First-principles data

Sc3Rh2In3(10-10) surface (space group P-62m, No. 189), t_film = 12.8 Å by DFT (r2SCAN) (remark: doubtful) => average DOS within approximately ±0.2 eV of the Fermi level 0.591 states/eV per atom
Ni2HfSi (space group Pmma), (001) surface, 18.1 Å film by vdW-DF-cx => average DOS within approximately ±0.2 eV of the Fermi level 0.686 states/eV per atom
NbPtCu, (11-20)-cut slab, with a thickness of about 9 Å by DFT (r2SCAN) => average DOS within approximately ±0.2 eV of the Fermi level 0.823 states/eV per atom
Ba2N (space group R-3m), (11-20) surface, 9.9 Å film by DFT (r2SCAN) => average DOS within approximately ±0.2 eV of the Fermi level 0.408 states/eV per atom
Pd4AuSn(100) surface (space group C2/m, No. 12), t_film = 4.2 Å by DFT (r2SCAN) => average DOS within approximately ±0.2 eV of the Fermi level 0.701 states/eV per atom
Hf3Ti2TaN6(010) surface (space group C2/m, No. 12), t_film = 9.3 Å by DFT (PBEsol) => average DOS within approximately ±0.2 eV of the Fermi level 0.438 states/eV per atom
MgLu2Ge2 (space group P4/mbm) by DFT (PBEsol) => average DOS within approximately ±0.2 eV of the Fermi level 0.278 states/eV per atom
Fe13Si2 (space group C2/m), (001) surface, 14.0 Å film by HSEsol => average DOS within approximately ±0.2 eV of the Fermi level 0.304 states/eV per atom, spin polarisation of the electronic states near the Fermi level -18.91 %, max. atomic spin moment m_s 3.269 μ_B